PBEsol ΔSCF on HSE06 geometries gives a Si atom (bonded to 2 O at 1.62 to 1.63 Å and 2 N at 1.67 to 1.92 Å; 2.5 Å from the defect's centre; 1.7 Å into the amorphous SiO2 from the interface at the Si face (0001) of 4H-SiC) at an O vacancy (charge +2; 3.9 Å into the amorphous SiO2 from the interface at the Si face (0001) of 4H-SiC) in a stack of SiO2/4H-SiC structure (polar faces) after nitridation (remark: atoms' shifts narrowly missed their lab check; one small model of the interface; the frozen core made Si's shifts 12% too large in test molecules) a contribution of final-state screening to the silicon 2p XPS shift compared with the same atom without the defect of -0.32 eV.